Ga-Zn-O in the amorphous phase (Ga:Zn at. ratio 1:2), O atom (bonded to 2 Ga and 1 Zn; 3.39 Å from the defect) at an O vacancy holding one H (charge -1; as H on metal; the missing O was bonded to 2 Ga and 1 Zn; nearest metals Ga at 1.6 Å, Ga at 1.7 Å, Zn at 2.1 Å, Zn at 2.6 Å and Zn at 3.5 Å); r2SCAN (remark: such values missed their lab check; a learned potential made the glass; metals trap two of the electrons, and in HSE06 such forms are almost never as stable as charge +1); ¹⁷O quadrupolar coupling constant C_Q: 5.36 MHz; asymmetry ηQ of the quadrupole coupling tensor: 0.70
clean (100)-oriented TiN surface, TiCl4 adsorbed on a full inhibitor layer of bis(dimethylamino)dimethylsilane (bound by SiMe2(NMe2)2 → SiC4H12N* + C2H6N*; 1.1 per nm²), less one molecule per cell,, in-plane cell area 1.78 nm²; transition-state theory on rev-vdW-DF2//r2SCAN+rVV10 (remark: not checked against measurements; its electronic state is in doubt; with estimated vibrations); Arrhenius Ea for molecular desorption at 250 °C: 3.91 eV; log10 of the molecular desorption rate constant in s⁻¹ at 150 °C: -28.4; log10 of the molecular desorption rate constant in s⁻¹ at 250 °C: -19.5; log10 of the molecular desorption rate constant in s⁻¹ at 350 °C: -13.4
4H-SiC slab with SiO2-covered polar surfaces, Si atom (bonded to 4 O at 1.61 to 1.63 Å; 4.7 Å into the amorphous SiO2 from the interface at the C face (000-1) of 4H-SiC) in a stack; PBEsol ΔSCF on HSE06 geometries (remark: atoms' shifts narrowly missed their lab check; one small model of the interface; the frozen core made Si's shifts 12% too large in test molecules; includes this model's interface dipole); silicon 2p binding energy minus its average over the interior of the 4H-SiC: 2.65 eV; initial-state Si 2p core-level BE shift with the mean line inside the 4H-SiC taken as zero: 1.10 eV; screening contribution to the Si 2p binding energy shift relative to the average in the 4H-SiC interior: 1.55 eV
amorphous 4:2:3 indium-gallium-zinc oxide, O atom (neighbours Zn at 1.89 Å (which has 4 O), Zn at 2.02 Å (4 O), In at 2.04 Å (5 O), Zn at 2.14 Å (4 O)), pristine, quenched model 4, 1 eV broadening, energies calibrated against the measured ZnO peak; LAK with a full core hole on r2SCAN geometries (remark: such values missed their lab check; a learned potential made the glass); photon energy at which the O K-edge absorption cross section first reaches 0.25 Mb: 531.66 eV; E_centroid (O K-edge XAS, 528–548 eV): 538.71 eV; E_peak (O K-edge XAS, peak 1 of 3): 533.7 eV; E_peak (O K-edge XAS, 2nd of 3 peaks): 535.2 eV; E_peak (O K-edge absorption, peak 3 of 3): 543.8 eV
InGaZnO4 (P2/m, monoclinic), Mg–O complex (Mg_Zn–O_i), Ga and Zn ordered in rows, charge +2, atom: O with 2 O at 1.46 to 1.51 Å, 1 In at 2.29 Å and 1 Mg at 2.39 Å, part of the defect; HSE06 ΔSCF on r2SCAN geometries (remark: such values missed their lab check); O 1s core-level binding energy shift relative to the average over O sites in the perfect crystal: 5.74 eV
LiSrGe2 (Pnma, orthorhombic), at the r2SCAN equilibrium geometry, lattice constants ordered b < a < c; HSE06 + Boltzmann transport with a constant mean free path (remark: the same calculation in r2SCAN missed its lab check; a component's sign depends on the scattering that is assumed; so anisotropic that a polycrystal's value can lie far from the mean); ordinary RH at 295 K (H ∥ a, low-field limit, negative if electron-like): -6.31 ×10⁻¹⁰ m³/C; ordinary low-field Hall coefficient RH for B ∥ b at 295 K (negative for electrons): -4.86 ×10⁻¹⁰ m³/C; RH (ordinary, B → 0, B ∥ c, T = 295 K, negative if electron-like): -0.359 ×10⁻¹⁰ m³/C; ordinary Hall coefficient R0 in the weak-field limit at 295 K, averaged over directions (negative for electron-like carriers): -3.84 ×10⁻¹⁰ m³/C
amorphous 1:2:1 indium-gallium-zinc oxide, O atom (neighbours Ga at 1.82 Å (which has 4 O), Zn at 1.93 Å (4 O), In at 2.18 Å (6 O), Zn at 2.37 Å (5 O)), pristine, quenched model 3, 1 eV broadening, energies calibrated against the measured ZnO peak; LAK with a full core hole on r2SCAN geometries (remark: not checked against measurements; a learned potential made the glass); absolute height of the 1st of 4 peaks in the oxygen K-edge absorption spectrum: 0.79 Mb; σ_peak (O K-edge, 2nd of 4 peaks): 0.82 Mb; peak absorption cross section σ_peak at the oxygen K edge (3rd peak out of 4): 0.94 Mb; σ_abs at the 4th of 4 O K-edge maxima: 0.35 Mb
bare Ru(0001), F atom (bonded to C; F-C 1.35 Å; one of 2 alike) of intact adsorbed hexafluorobutadiene, coverage 0.99 per nm²; PBEsol ΔSCF on r2SCAN+rVV10 geometries (remark: not checked against measurements); F 1s binding energy shift relative to F bonded to C in gas-phase C4F6 (1.31 Å from its heavy neighbor), with the adsorbate-free surface's work function added: -3.61 eV
ZrCp(NMe2)3 adsorbed on hydroxylated monoclinic ZrO2(-111), with 4.5 bridging OH per nm², molecularly adsorbed at 0.75 per nm²; RPBE-D3//r2SCAN+rVV10 (remark: not checked against measurements); adsorption energy E_ads (negative = exothermic): -1.38 eV
AlN(10-10) (clean surface), reacted AlMe2Cl (split into CH3AlCl (on Al and N) and CH3 (on Al)), surface coverage 1.08 nm⁻²; r2SCAN on r2SCAN+rVV10 geometries (remark: other products may be lower); change in the vacuum energy level from the adsorbate-free to the adsorbate-covered surface: 0.33 eV
gas-phase electron-impact dissociative ionization AlHFCl + e⁻ → Cl⁺ + AlHF + 2e⁻; r2SCAN-D4//ωB97X-D3(BJ) (remark: not checked against measurements); thermodynamic threshold (T = 0 K): 18.04 eV
free-standing (001) slab of monoclinic (P21/c) HfO2 with 6 cation layers, 2×1 cell, bare, doped with 2 La for Hf and 1 O vacancy per 53 Å² cell, dopants in the outermost cation layer; r2SCAN on r2SCAN+rVV10 geometries (remark: not checked against measurements; includes a lasting rearrangement of the host); solution energy E_sol of La from hexagonal La2O3, with release of monoclinic HfO2: -0.905 eV per La; dopant-induced shift in the vacuum-level step ΔE_vac (dopant side minus far side): -1.83 eV
a-SiBCN containing 8 at.% H (Si28B24N54C8H10 cell), reaction B-C + NH3 → B-NH2 + H-C of one molecule with one B-C bond, one representative reaction site, r(B–C) = 1.62 Å, first shell of attacked B: 2 N + 1 C, of leaving C: 3 B + 1 Si, at 104°, 113° and 133° from the C–B bond; rev-vdW-DF2 on r2SCAN+rVV10 geometries (remark: the same calculation in r2SCAN+rVV10 missed its lab check on reaction energies; the glass is a bond-switching model; this glass's gap and easiest reactions may be those of defects); energy of reaction from the separated gas molecule and glass, negative when energetically favored: -0.55 eV
MoSi2 (I4/mmm, tetragonal), [100](011) slip, glide plane in the 0.98 Å interlayer gap; PBEsol on r2SCAN geometries (remark: not checked against measurements); unstable SFE with out-of-plane relaxation only: 2101 mJ/m²
amorphous 2:2:1 indium-gallium-zinc oxide, O atom (bonded to 2 In and 1 Ga; 1.66 Å from the defect) at interstitial H (charge -1; as a hydroxyl; nearest metals Ga at 2.4 Å, In at 2.6 Å, In at 2.6 Å, In at 2.6 Å and In at 2.9 Å); r2SCAN (remark: such values missed their lab check; a learned potential made the glass; it may ionize in a larger cell; metals trap two of the electrons, and in HSE06 such forms are almost never as stable as charge +1); ¹⁷O quadrupolar coupling constant C_Q: 4.24 MHz; asymmetry ηQ of the quadrupole coupling tensor: 0.76
hydroxylated α-Al2O3(0001) with a bridging OH density of 15.3 nm⁻², gain peak (mostly the O-H stretch of hydrogen-bonded OH bonded to two Al and Hf; the lower in wavenumber of 2 such) in the infrared difference spectrum (after less before, reacting groups only, field normal to the surface, 20 cm-1 line width) of the step O-HfCl3* + H2O → O-HfCl2(OH)* + HCl (earlier: HfCl4 binds at O-H and loses Cl as HCl), 1.4 nm² per periodic cell; r2SCAN+rVV10 (remark: such values missed their lab check in r2SCAN+rVV10; the product may have lower forms); harmonic wavenumber: 3383 cm^-1